Simulation summary

When BiMgCaSb (space group P4/nmm) is calculated with r2SCAN+rVV10, the density is 5.73 g/cm3, the energy relative to competing phases is 57 meV per atom, the E_coh is 3.08 eV per atom and the electronic density of states at the Fermi level N(E_F) is 0.21 per eV per atom.
As measured, PtK2I6 (Fm-3m) has a density of 4.963 g/cm³ (298 K). We ran r2SCAN+rVV10 on PtK2I6 (space group Fm-3m) and found that its density is 5.01 g/cm3, its energy relative to competing phases is 19 meV per atom and its E_coh is 2.69 eV per atom.
When RaNa3 (space group P63/mmc) is calculated with DFT-r2SCAN, the density is 2.49 g/cm3, the energy relative to competing phases is 55 meV per atom, the E_coh is 1.13 eV per atom and the electronic density of states at the Fermi level N(E_F) is 0.64 per eV per atom.
Experimentally, PbSe (Fm-3m) has a density of 8.1 g/cm³ (clausthalite, 288 K). When B1 PbSe is calculated with optB88-vdW, the density is 7.97 g/cm3.
When Cu2ZrSc (space group P4/mmm) (spin-restricted) is calculated with DFT-r2SCAN, the density is 6.39 g/cm3, the E_coh is 4.55 eV per atom and the electronic density of states at the Fermi level N(E_F) is 1.004 per eV per atom.
We ran DFT-r2SCAN on Nb5BaO8 (space group P4/m) and found that its density is 6.71 g/cm3, its energy relative to competing phases is -3 meV per atom, its E_coh is 6.79 eV per atom and its electronic density of states at the Fermi level N(E_F) is 0.13 per eV per atom.
We ran DFT-r2SCAN on CuPdLi2H (space group P4/mmm) and found that its density is 5.68 g/cm3, its energy relative to competing phases is 98 meV per atom, its E_coh is 2.95 eV per atom and its electronic density of states at the Fermi level N(E_F) is 0.21 per eV per atom.
We ran DFT-r2SCAN on Zr2Se3 (space group C2/m) and found that its density is 5.99 g/cm3, its energy relative to competing phases is 12 meV per atom, its E_coh is 5.37 eV per atom and its electronic density of states at the Fermi level N(E_F) is 0.50 per eV per atom.
As measured, LaAl2 (Fd-3m) has a density of 4.74 g/cm³ (X-ray density). When cubic Laves phase LaAl2 (space group Fd-3m) is calculated with DFT-r2SCAN, the density is 4.76 g/cm3, the energy relative to competing phases is -65 meV per atom, the E_coh is 4.25 eV per atom and the electronic density of states at the Fermi level N(E_F) is 0.62 per eV per atom.
We ran optB86b-vdW on ScTlO2 (space group Pmmn) and found that its density is 7.10 g/cm3 and its energy relative to competing phases is 33 meV per atom.
We ran DFT-r2SCAN on SrPbB2O6 (space group R-3) and found that its density is 5.42 g/cm3, its energy relative to competing phases is -7 meV per atom and its E_coh is 5.75 eV per atom.
As measured, Cr2Na2O7 (P-1) has a density of 2.52 g/cm³ (286 K) and a cohesive energy of 4730.6 kJ/mol (enthalpy of atomisation at 298.15 K). We ran DFT-r2SCAN on Cr2Na2O7 (space group C2/m) (spin-restricted) and found that its density is 2.71 g/cm3 and its E_coh is 4.59 eV per atom.